Formula & Case & Functional & Remark & Result \\
\hline
amorphous InGaZnO$_{4}$ with a low mass density of 5.53 g cm⁻³ & Ga atom (bonded to 4 O; 3.41 Å from the defect) at an O vacancy holding two H (charge 0; as two H on metals; the missing O was bonded to 3 In and 1 Ga; nearest metals Ga at 1.9 Å, In at 2.3 Å, In at 2.4 Å, In at 2.8 Å and In at 3.6 Å) & LAK on r2SCAN geometries & such values missed their lab check; a learned potential made the glass; includes a lasting rearrangement of the glass & ⁷¹Ga quadrupolar coupling constant C_Q -11.8 MHz \\
amorphous In-Ga-Zn oxide (In:Ga:Zn = 1:2:1) & Ga atom (bonded to 5 O; to 4 O without the defect; 3.28 Å from the defect) at an O vacancy holding one H (charge +1; as H on metal; the missing O was bonded to 3 Ga; nearest metals Ga at 1.7 Å, Ga at 2.7 Å, Zn at 3.2 Å, Ga at 3.3 Å and Zn at 3.5 Å) & r²SCAN & such values missed their lab check; a learned potential made the glass & ⁷¹Ga quadrupolar coupling constant C_Q 22.1 MHz; asymmetry η$_{Q}$ of the quadrupole coupling tensor 0.22 \\
a-InGaZnO (In:Ga:Zn = 4:2:3) & Ga atom (bonded to 5 O; 3.95 Å from the defect) at an O vacancy (charge 0; the missing O was bonded to 3 In and 1 Zn; nearest metals In at 1.9 Å, In at 2.2 Å, Zn at 2.3 Å, In at 2.3 Å and Zn at 3.2 Å) & LAK on r2SCAN geometries & such values missed their lab check; a learned potential made the glass; it may ionize in a larger cell & ⁷¹Ga quadrupolar coupling constant C_Q -5.8 MHz \\
amorphous In-Ga-Zn oxide (In:Ga:Zn = 5:1:6) & Ga atom (bonded to 4 O; 3.89 Å from the defect) at an O vacancy holding one H (charge +1; as H on metal; the missing O was bonded to 2 In and 2 Zn; nearest metals Zn at 2.0 Å, In at 2.2 Å, Zn at 2.2 Å, In at 2.3 Å and Ga at 3.7 Å) & r²SCAN & such values missed their lab check; a learned potential made the glass & ⁷¹Ga quadrupolar coupling constant C_Q 18.8 MHz; asymmetry η$_{Q}$ of the quadrupole coupling tensor 0.27 \\
amorphous Ga-Zn oxide (Ga:Zn = 1:1) & Ga atom (bonded to 5 O; 2.36 Å from the defect) at interstitial H (charge -1; as a hydroxyl; nearest metals Ga at 2.4 Å, Zn at 2.4 Å, Zn at 2.7 Å, Zn at 3.1 Å and Zn at 3.2 Å) & HSE06 on r2SCAN geometries & such values missed their lab check; a learned potential made the glass; metals trap two of the electrons, and in HSE06 such forms are almost never as stable as charge +1; includes a lasting rearrangement of the glass & ⁷¹Ga quadrupolar coupling constant C_Q -16.4 MHz \\
non-crystalline Ga-Zn oxide of metal composition Ga:Zn = 1:2 & Ga atom (bonded to 5 O at 1.87 to 2.08 Å), undefected host, quenched structure no. 1 & r2SCAN with semicore states & such values missed their lab check; a learned potential made the glass & ⁷¹Ga quadrupolar coupling constant C_Q -11.9 MHz \\
amorphous In-Ga oxide (In:Ga = 1:2) & Ga atom (bonded to 4 O; to 5 O without the defect; 3.85 Å from the defect) at an O vacancy holding two H (charge 0; as two H on metals; the missing O was bonded to 1 In and 2 Ga; nearest metals Ga at 1.9 Å, In at 2.4 Å, In at 3.1 Å, Ga at 3.3 Å and Ga at 3.4 Å) & r²SCAN & such values missed their lab check; a learned potential made the glass; includes a lasting rearrangement of the glass & ⁷¹Ga quadrupolar coupling constant C_Q -23.4 MHz; asymmetry η$_{Q}$ of the quadrupole coupling tensor 0.76 \\
a-InGaZnO (In:Ga:Zn = 1:3:2) & Ga atom (bonded to 4 O; 2.74 Å from the defect) at an O vacancy (charge 0; the missing O was bonded to 2 In and 1 Ga; nearest metals Ga at 1.6 Å, In at 1.7 Å, In at 2.2 Å, Zn at 2.7 Å and Ga at 2.7 Å) & r²SCAN & such values missed their lab check; a learned potential made the glass & ⁷¹Ga quadrupolar coupling constant C_Q 20.5 MHz; asymmetry η$_{Q}$ of the quadrupole coupling tensor 0.77 \\
a-InGaZnO (In:Ga:Zn = 2:2:1) & Ga atom (bonded to 4 O; 2.40 Å from the defect) at interstitial H (charge +1; as a hydroxyl; nearest metals Ga at 2.4 Å, In at 2.5 Å, Ga at 2.7 Å, Ga at 2.8 Å and In at 3.2 Å) & HSE06 on r2SCAN geometries & such values missed their lab check; a learned potential made the glass & ⁷¹Ga quadrupolar coupling constant C_Q -21.7 MHz \\
amorphous Ga2O3 & Ga atom (bonded to 4 O at 1.79 to 1.88 Å), defect-free, quenched sample 1 & LAK on r2SCAN geometries & such values missed their lab check; a learned potential made the glass & ⁷¹Ga quadrupolar coupling constant C_Q -13.5 MHz \\
non-crystalline Ga-Zn oxide of metal composition Ga:Zn = 5:1 & Ga atom (bonded to 5 O at 1.85 to 2.09 Å), undefected host, quenched structure no. 2 & HSE06 on r2SCAN geometries & such values missed their lab check; a learned potential made the glass & ⁷¹Ga quadrupolar coupling constant C_Q -24.4 MHz \\
non-crystalline Ga-Zn oxide of metal composition Ga:Zn = 1:5 & Ga atom (bonded to 4 O; 3.69 Å from the defect) at interstitial H (charge -1; as H on metal; nearest metals Zn at 1.6 Å, Zn at 1.7 Å, Zn at 2.2 Å, Zn at 2.8 Å and Zn at 3.2 Å) & r²SCAN & such values missed their lab check; a learned potential made the glass; usually not the lowest form at this charge; includes a lasting rearrangement of the glass & ⁷¹Ga quadrupolar coupling constant C_Q 17.7 MHz; asymmetry η$_{Q}$ of the quadrupole coupling tensor 0.44 \\